Calculated properties

[transition-state theory on r2SCAN+rVV10] amorphous SiO2 with 4.1 OH per nm², reaction O-H* + MoF6 → O-MoF5* + HF at a full inhibitor layer of trimethoxy(propyl)silane (bound by Si(nPr)(OMe)3 + H* → SiC5H13O2* + CH4O; 2.8 per nm²), less one molecule per cell,, 1.45 nm² cell, gas at 10 Pa (remark: not checked against measurements; one patch of a glass that a learned potential made; the slab has a lower form; with estimated vibrations): log10 of the net turnover frequency in s⁻¹ at 250 °C, neglecting competing reactions = -3.9, log10 of the net turnover frequency in s⁻¹ at 400 °C, neglecting competing reactions = -3.1, log10 of the net turnover frequency in s⁻¹ at 550 °C, neglecting competing reactions = -2.6